DFT results

Pt2NiAl3 in P-4m2, No. 115, zinc at the platinum position, 1 of 8 replaced / DFT-HSE06 / density of states within about 0.4 eV of the Fermi energy 0.381 states/eV per atom
CsCl-type VRu, antimony at the vanadium position, 1 of 16 replaced / DFT-r2SCAN (remark: doubtful: the cells may be in different spin or electronic states, so their differences needn't come from the stated change) / density of states within about 0.4 eV of the Fermi energy 0.985 states/eV per atom
CoNi3Si4 in R3, No. 146 / DFT (LDA) / density of states within about 0.4 eV of the Fermi energy 0.326 states/eV per atom
NiAs-type cobalt monoantimonide, gallium at the antimony position, 1 of 16 replaced / DFT-HSE06 / density of states within about 0.4 eV of the Fermi energy 0.460 states/eV per atom
FeIr2Zn in P4/mmm, No. 123, indium at the zinc position, 1 of 8 replaced / DFT-PBEsol / density of states within about 0.4 eV of the Fermi energy 0.902 states/eV per atom / spin polarization near EF 0.02 % / total magnetic moment per cell 0.117 μB / largest single-site spin moment (m_max) 2.232 μB
AlB2-type ZrB2 in P6/mmm, Rh substituting for Zr, 1 in 8 / DFT-PBEsol / density of states within about 0.4 eV of the Fermi energy 0.225 states/eV per atom
ScHfCu in I4mm, neutral Hf interstitial, 27-atom cell / DFT-PBEsol / density of states within about 0.4 eV of the Fermi energy 0.983 states/eV per atom
HfU3N4 in Pm-3m, No. 221 / DFT-PBEsol / density of states within about 0.4 eV of the Fermi energy 1.332 states/eV per atom / spin polarization near EF 35.23 % / polycrystalline shear modulus in the Voigt-Reuss-Hill approximation 110.5 GPa / modulus of elasticity (Hill average) 289.6 GPa / ω_max(Γ) of the simulation cell 453.8 cm^-1 / largest single-site spin moment (m_max) 0.701 μB
Ca4GaP in P4/mmm, Al substituting for Ga, 25% Al / DFT-PBEsol / density of states within about 0.4 eV of the Fermi energy 0.515 states/eV per atom
Ta2V3Mo in R-3m, No. 166 / r2SCAN+SOC / density of states within about 0.4 eV of the Fermi energy 0.682 states/eV per atom / enthalpy of mixing ΔH_mix from the Fd-3m end members TaV2 and TaMo2 -93.87 meV atom⁻¹
YLu2AlN in P4/mmm, No. 123 / DFT (LDA) / density of states within about 0.4 eV of the Fermi energy 0.365 states/eV per atom
RuRhPt6 in P4/mmm, No. 123, neutral carbon interstitial defect, 32-atom simulation cell / DFT-PBEsol / density of states within about 0.4 eV of the Fermi energy 1.357 states/eV per atom
CuAuSn8 in C222, No. 21 / DFT (LDA) / density of states within about 0.4 eV of the Fermi energy 0.440 states/eV per atom
Pd4Si in Fdd2, No. 43, germanium at the silicon position, with 25% germanium / DFT-PBEsol / density of states within about 0.4 eV of the Fermi energy 0.509 states/eV per atom
TaW4Mo3 in Pmmm, No. 47, neutral molybdenum on the tantalum site, 32-atom simulation cell / DFT-r2SCAN / density of states within about 0.4 eV of the Fermi energy 0.428 states/eV per atom
V2CrGaO6 in R3, No. 146, neutral vanadium interstitial, 40-atom simulation cell / DFT-PBEsol / density of states within about 0.4 eV of the Fermi energy 0.462 states/eV per atom / spin polarization near EF 80.48 % / total magnetic moment per cell 7 μB / largest single-site spin moment (m_max) 2.030 μB
Sc4Zn3Si in R-3m, neutral Si-on-Zn antisite (next to 8 Sc and 6 Zn), 32-atom cell / DFT-r2SCAN / density of states within about 0.4 eV of the Fermi energy 0.580 states/eV per atom
Ag5InSn in P4/mmm, No. 123, antimony at the tin position, 1 of 4 replaced / DFT-HSE06 / density of states within about 0.4 eV of the Fermi energy 0.298 states/eV per atom
MgCoZn12 in C2/m, neutral Zn vacancy (site 2 of 4), 28-atom cell / DFT-r2SCAN / density of states within about 0.4 eV of the Fermi energy 0.297 states/eV per atom
TiCoCuAl in F-43m / DFT (LDA) / density of states within about 0.4 eV of the Fermi energy 0.767 states/eV per atom
TaCr2 in Fd-3m, Mo substituting for Ta, 1 in 8 / MS-B86bl / density of states within about 0.4 eV of the Fermi energy 1.034 states/eV per atom
RhPd3As8 in R-3, No. 148 / DFT (LDA) / density of states within about 0.4 eV of the Fermi energy 0.338 states/eV per atom
AgCu4 in C2/m, No. 12, cobalt at the copper position, 1 of 24 replaced / DFT-HSE06 / density of states within about 0.4 eV of the Fermi energy 0.214 states/eV per atom / spin polarization near EF -1.78 % / total magnetic moment per cell 1.992 μB / largest single-site spin moment (m_max) 2.019 μB
Nb2TiC3 in C2/m, No. 12, oxygen at the carbon position (site 1 of 2), 1 of 18 replaced / DFT-PBEsol / density of states within about 0.4 eV of the Fermi energy 0.319 states/eV per atom